Simulation summary

## MnO3S in No. 148
r2SCAN+U results
heat of formation: -1.7 eV per atom

## ScNi in Pm-3m, (211) surface, no spin
r²SCAN results
surface energy per unit area: 1.7 J/m²